Calculated properties

orthorhombic iron diboride [Pnma] (at 5 GPa) was studied in DFT-PBEsol, where its wavenumber of the lowest-lying optical phonon at the Brillouin zone centre (negative if imaginary) equals 258.7 cm-1, its Tr(κL)/3 at 300 K equals 58.70 W/(m K) and its orientation-averaged phonon thermal conductivity at 300 K for isotopically pure material equals 61.35 W/(m K).

tetragonal Cs3O4F [I4/mmm] was studied in HSEsol, where its wavenumber of the lowest-lying optical phonon at the Brillouin zone centre (negative if imaginary) equals 26.98 cm-1.

Rb2PbCl6 [P-3m1] (on the lattice of Cs2PbCl6) was studied in DFT-PBEsol, where its wavenumber of the lowest-lying optical phonon at the Brillouin zone centre (negative if imaginary) equals -25.08 cm-1.

RbMgH2F [P4/mmm] (+0.75% uniaxial strain along [110]) was studied in SOGGA11, where its wavenumber of the lowest-lying optical phonon at the Brillouin zone centre (negative if imaginary) equals 108.6 cm-1, its direction-averaged optical dielectric constant equals 2.917 and its n∞ (orientational average) equals 1.708.

Within SevenNet-0 (machine-learned potential), tetragonal Ti-Au-In compound TiAuIn2 [P4/mmm] is found to have a wavenumber of the lowest-lying optical phonon at the Brillouin zone centre (negative if imaginary) of 33.39 cm-1.

rhombohedral tin germanide (Sn3Ge4) [R-3m] was studied in DFT-PBEsol (remark: metallic, and in good metals electrons carry most of the heat; the lattice part leaves out scattering by electrons, so may be too high), where its wavenumber of the lowest-lying optical phonon at the Brillouin zone centre (negative if imaginary) equals 25.46 cm-1, its Tr(κL)/3 at 300 K equals 16.82 W/(m K), its lattice thermal conductivity κ⊥ (normal to c) at 300 K equals 18.23 W/(m K), its c-axis lattice thermal conductivity at 300 K equals 13.99 W/(m K) and its orientation-averaged phonon thermal conductivity at 300 K for isotopically pure material equals 18.00 W/(m K).

Within hybrid DFT (HSE06), orthorhombic Ca-Ga-Al compound Ca2GaAl [Cmcm] is found to have a wavenumber of the lowest-lying optical phonon at the Brillouin zone centre (negative if imaginary) of 96.06 cm-1.

triclinic AgSeO4 [P-1] was studied in DFT-PBEsol, where its wavenumber of the lowest-lying optical phonon at the Brillouin zone centre (negative if imaginary) equals 61.01 cm-1.

Within DFT (LDA), cubic Ir-Cu-Al compound Ir2CuAl [Fm-3m] is found to have a wavenumber of the lowest-lying optical phonon at the Brillouin zone centre (negative if imaginary) of 139.2 cm-1.

Within hybrid DFT (HSE06), C40 niobium disilicide is found to have a wavenumber of the lowest-lying optical phonon at the Brillouin zone centre (negative if imaginary) of 150.0 cm-1.

orthorhombic diarsenic trisulfide [Pnma] was studied in PET-OMat-S+D3(BJ) (machine-learned potential), where its wavenumber of the lowest-lying optical phonon at the Brillouin zone centre (negative if imaginary) equals 16.09 cm-1.

Within hybrid DFT (HSE06), Heusler FeCo2Sn [Fm-3m] is found to have a wavenumber of the lowest-lying optical phonon at the Brillouin zone centre (negative if imaginary) of 152.9 cm-1.

Within DFT-PBEsol, monoclinic B4NP2As [Pm] is found to have a wavenumber of the lowest-lying optical phonon at the Brillouin zone centre (negative if imaginary) of 154.4 cm-1.

Within DFT-PBEsol, trigonal In6N3PAs2 [P31m] (at 8 GPa) is found to have a wavenumber of the lowest-lying optical phonon at the Brillouin zone centre (negative if imaginary) of 34.53 cm-1.

Within hybrid DFT (HSE06), HfCu [P4/nmm] is found to have a wavenumber of the lowest-lying optical phonon at the Brillouin zone centre (negative if imaginary) of 123.6 cm-1.

wurtzite cadmium telluride [P63mc] (at 2 GPa) was studied in hybrid DFT (HSE06), where its wavenumber of the lowest-lying optical phonon at the Brillouin zone centre (negative if imaginary) equals 26.93 cm-1.

Within hybrid DFT (HSE06), Rb2AsAgCl6 [Fm-3m] (on the lattice of Rb2ScAgCl6) is found to have a wavenumber of the lowest-lying optical phonon at the Brillouin zone centre (negative if imaginary) of -26.67 cm-1.

TiNbSe4 [P2/m] (+2% biaxial strain in the (001) plane) was studied in r2SCAN+D3(BJ), where its wavenumber of the lowest-lying optical phonon at the Brillouin zone centre (negative if imaginary) equals 96.71 cm-1.

tetragonal rubidium fluoride (RbF2) [I4/mmm] was studied in hybrid DFT (HSE06), where its wavenumber of the lowest-lying optical phonon at the Brillouin zone centre (negative if imaginary) equals -46.31 cm-1.

Within PET-MAD-S 1.6 (machine-learned potential), ZnSnF6 [Fm-3m] is found to have a wavenumber of the lowest-lying optical phonon at the Brillouin zone centre (negative if imaginary) of -70.51 cm-1.

Within DFT-PBEsol, orthorhombic Ga6AlAsSb6 [Imm2] (+1% uniaxial strain along [100], other dimensions held) is found to have a wavenumber of the lowest-lying optical phonon at the Brillouin zone centre (negative if imaginary) of 38.27 cm-1.

orthorhombic magnesium zirconium nitride (MgZr3N) [Pmmm] (-1.2% uniaxial strain along [100]) was studied in DFT-PBEsol, where its wavenumber of the lowest-lying optical phonon at the Brillouin zone centre (negative if imaginary) equals 128.4 cm-1.

orthorhombic Cu-Pt-Al compound CuPtAl2 [Pmmm] was studied in hybrid DFT (HSE06), where its wavenumber of the lowest-lying optical phonon at the Brillouin zone centre (negative if imaginary) equals 96.03 cm-1.

Within r2SCAN+D3(BJ)-ATM, monoclinic Bi2Si2O7 [C2/m] is found to have a wavenumber of the lowest-lying optical phonon at the Brillouin zone centre (negative if imaginary) of 59.11 cm-1, a direction-averaged optical dielectric constant of 3.979 and a n∞ (orientational average) of 1.995.